Calculated properties

Compound  Symmetry  Functional  Formation energy per atom [eV atom⁻¹]
C1 Fe6 Sn2 Ti3  P3̄m1  PBEsol  -0.03